DFT results

Task: estimate the PBE result for MoNb [P4/mmm] (on the lattice of MoNi).
Answer: lowest optical phonon at the zone centre (negative if imaginary) 186.3 cm⁻¹